Calculated properties

Within DFT-LDA, PbCdSSe(11-20) surface (R3m) (8.1 Å thick) (remark: doubtful: it includes the strain energy of another functional's geometry) is found to have a specific surface energy of 0.49 J/m^2. Ta2Mo3(0 1 0) surface (Fmmm) (9.2 Å thick) was studied in DFT (PBE), where its mean nearest-neighbor separation equals 2.718 Å, its slab thickness between the outermost nuclei equals 6.992 Å and its shortest interatomic distance equals 2.671 Å. Within DFT (PBEsol), a (0 0 1)-oriented surface of Pd (palladium) (17.4 Å thick) is found to have a specific surface energy of 1.90 J/m^2. Measurements on Pd (fcc, Fm-3m) find a mean surface energy of 2.1 J/m². Within rev-vdW-DF2, I substituting for Te (I_{Te}) in NbWS3Te (P3m1) (1 in every 4, with +0.8% equibiaxial strain parallel to (0001) in the ordered crystal's frame) is found to have an energy of substitution of 0.12 eV. Within DFT (r2SCAN), Zr substituting for vanadium (Zr_{V}) in Na3VO4 (sodium orthovanadate) (I-42m) (substituted fraction x = 1/4) is found to have a computed max. energy gap near EF of 4.200 eV and a computed occupied-unoccupied gap of 0.000 eV. BaScO2I(1 0 0) surface (Cmcm) (9.1 Å thick) was studied in DFT (PBEsol), where its ionization potential (IP) equals 4.37 eV. HfNbCN (P3m1) was studied in MS2, where its density of states within about 0.4 eV of the Fermi energy equals 0.193 states/eV per atom. Cu2InAlO4 (R-3m) was studied in DFT (PBEsol), where its lowest optical phonon frequency at Γ (imaginary shown as negative) equals 48.58 1/cm. Within DFT (PBEsol), a neutral F interstitial in rutile TiO2 (P42/mnm) (24-atom cell) is found to have a total magnetization of the cell of 1 μ_B and a highest spin magnetic moment among all atomic sites of 0.401 μ_B. Within DFT (PBEsol), Sn2S3Se (R-3m) is found to have a volume of 24.0 Å³/atom. The neutral W vacancy (V_{W}) in WGeSi (I4mm) (biaxially strained by -1% in the (001) plane, supercell of 27 atoms, pure-element chemical potentials) was studied in DFT (PBE), where its formation enthalpy equals 2.04 eV. Within r²SCAN+D3(BJ), a sheet of Bi2Te3-type In2Te3 (R-3m) (1 layer) is found to have a work function of 5.56 eV. TiSnSSe3 (Cm) was studied in PET-OMat-S (machine-learned potential) (remark: doubtful: it includes the strain energy of another functional's geometry), where its ΔHf equals -0.68 eV per atom. Sb substituting for Mg (Sb_{Mg}) in MgCd2Se3 (P21) (substituted fraction x = 1/4) was studied in DFT (PBEsol) (remark: doubtful: the moment doesn't fit the electron count, so bands are partly filled on this k-mesh), where its total magnetization of the cell equals 0.889 μ_B and its highest spin magnetic moment among all atomic sites equals 0.224 μ_B. Within r²SCAN+D3(BJ)-ATM, Nb2Se3 (P21/m) is found to have a ΔHf of -1.01 eV per atom. The neutral S vacancy (V_{S}) (site 2 of 2) in SnSSe (P3m1) (24-atom supercell) was studied in PBE+D3(BJ), where its average displacement of first-nearest-neighbor atoms away from the defect site equals 0.025 Å and its displacement d_max of the most displaced host atom equals 0.702 Å.